First-principles data

When Sc2Cr2C3 (space group C2/m) is calculated with r2SCAN, the largest sphere-integrated spin magnetisation is 0.41 μ_B. We ran r2SCAN on Ti2Rh3Pt3 (space group Pmmm) and found that its plasma frequency ωp is 4.78 eV, its r.m.s. Fermi speed is 4.67 ×10⁵ m/s, its interconnect figure of merit ρλ is 10.7 ×10⁻¹⁶ Ω m², its min. plasma freq. is 4.20 eV, its maximum plasma frequency is 5.16 eV and its resistivity scaling figure of merit ρλ for the best axis is 9.31 ×10⁻¹⁶ Ω m². When CsOsO3N (space group Pnma) is calculated with r2SCAN, the absolute value of eQV_zz/h at the nitrogen nucleus is 1.46 MHz and the highest NQR transition frequency for N is 1.14 MHz. When Rb3Ti2Br9 (space group Cmc2_1) is calculated with r2SCAN+U+rVV10, the magnetic moment is 0.14 μ_B/atom.